Calculated properties

* 2H-Si<sub>0.5</sub>Ge<sub>0.5</sub>: vdW-DF-cx lowest q = 0 optical phonon frequency ν<sub>opt</sub> (minus sign if imaginary) 63.55 cm⁻¹
* ordered Ge<sub>0.75</sub>Si<sub>0.25</sub> [C2/m], uniaxial strain ∥ [001]: +1%: DFT-LDA elastic strain energy 0.931 meV atom⁻¹, axial stress under uniaxial loading (tensile positive) 1.387 GPa